Computed values

With r²SCAN, we obtain for a (10-10) slab of Sc2Co3Al [P6_3/mmc] (4.3-Å-thick slab) a density of states within about 0.2 eV of the Fermi level of 0.715 states/eV per atom, a spin polarisation near the Fermi level of -21.30 % and a largest spin moment on one atom of 1.885 μB.

Calculations on Mg5InY8Ga2 [I4mm] (far pair) with LDA yield a density of states within about 0.4 eV of the Fermi level of 0.833 states/eV per atom.

With r²SCAN+D3(BJ), we obtain for neutral Vac_O (next to 1 Cu) in YCuO3 [Pnma] (relative to the pure elements, supercell of 40 atoms) a defect formation energy of 1.93 eV.

With r²SCAN, we obtain for the (100) surface of Pu2Rh2In [P4/mbm] (3.7 Å film) a density of states within about 0.2 eV of the Fermi level of 1.106 states/eV per atom, a spin polarisation near the Fermi level of 50.02 % and a largest spin moment on one atom of 4.864 μB.

With PBEsol, we obtain for a (0001) slab of ErH3O3 [P6_3/m] (5.2-Å-thick slab) (remark: not the ground state; doubtful: the run may have ended in a false, metastable or unconverged electronic or spin state) a surface energy of 0.87 J/m².

Calculations on Ge_Bi in Sr5Bi3 [P6_3/mcm] (sublattice concentration 1/12) with r²SCAN yield a lattice constant a of 9.716 Å, a lattice constant c of 7.532 Å, a mean distance from the doped site to its 11 nearest neighbours of 3.645 Å and a change in volume per atom of -0.893 %.

With N12, we obtain for the (11-20) surface of MnFe [P-6m2] (4.9 Å film) (remark: doubtful: it includes the strain energy of another functional's geometry) a surface energy of 3.41 J/m².

Calculations on a (11-20) slab of KTe [P6_3/mmc] (8.3-Å-thick slab) with N12 (remark: doubtful: it includes the strain energy of another functional's geometry) yield a surface energy of 0.20 J/m².

Calculations on LaScNi2Ga2 [P-3m1] with r²SCAN+rVV10 yield a density of states within about 0.2 eV of the Fermi level of 0.807 states/eV per atom.

With PBEsol, we obtain for a (10-10) slab of FeB4 [P6_3/mmc] (9.9-Å-thick slab) a density of states within about 0.2 eV of the Fermi level of 0.355 states/eV per atom, a spin polarisation near the Fermi level of 9.31 % and a largest spin moment on one atom of 1.116 μB.

With HSE06, we obtain for neutral Vac_Ti in ZrTi2Fe3 [P4/mmm] (relative to the pure elements, supercell of 54 atoms) (remark: doubtful: it includes the strain energy of another functional's geometry) a defect formation energy of 4.64 eV.

With MACE-MPA-0 (machine-learned potential), we obtain for a (001) slab of LaTiO3 [C2/m] (17.5-Å-thick slab) a surface energy of 0.89 J/m².

Calculations on neutral Ni_Bi in half-Heusler GdNiBi (24 atoms/cell) with r²SCAN (remark: doubtful) yield a net spin moment of the cell of 57.22 μB and a largest spin moment on one atom of 6.847 μB.

Calculations on a (110) slab of Mn4Fe2PtNi3 [P4mm] (8.1-Å-thick slab) with PBEsol (remark: doubtful: the cells may be in different spin or electronic states, so their differences needn't come from the stated change) yield a surface energy of 2.23 J/m².

Calculations on BaLa4Mg [P4/mmm] with PBEsol yield a theoretical band gap of 0.00 eV.

Calculations on BaSb2B2O7 [R32] with PBEsol yield a hole mass (harmonic mean over directions) of 1.037 m_e, a shear modulus (Hill average) of 19.35 GPa, a Young's modulus (Hill average) of 53.83 GPa, an elastic constant C11 of 152.6 GPa, an elastic constant C12 of 87.57 GPa and an elastic constant C13 of 49.53 GPa.

With HSE06, we obtain for Sn4P5N3 [R3] a theoretical band gap of 0.00 eV.

Calculations on TiNbCN [C2/m] with r²SCAN+rVV10 yield a volume of 10.4 Å³ per atom.

Calculations on Se substituting for B (site 3 of 3) in hP12-WB2 [P63/mmc] (1 in 32) with r²SCAN yield a substitution energy of 4.86 eV.

With PET-OMat-S (machine-learned potential), we obtain for a (100) slab of Rb2NiCl5 [I4mm] (7.0-Å-thick slab) a surface energy of 0.11 J/m².

Calculations on a (001) film of Mg2Sc2Zr (thickness t ≈ 11 Å (ordered-cell indices), Ag substitution at the outermost Mg sites) with vdW-DF-cx yield a density of states within about 0.2 eV of the Fermi level of 0.867 states/eV per atom.

With r²SCAN, we obtain for Al5GaNP3As2 [Pm] a volume of 19.2 Å³ per atom.

Calculations on a (11-20) slab of FeCo4Ni [P3m1] (3.7-Å-thick slab) with HSE06 yield a theoretical band gap of 0.00 eV.

Calculations on neutral O_i in HFeO2 [P1] (32 atoms/cell) with PBEsol+DMFT yield a largest lasting moment of a d shell in the paramagnet of 4.721 μB and a largest instantaneous moment of a d shell of 4.746 μB.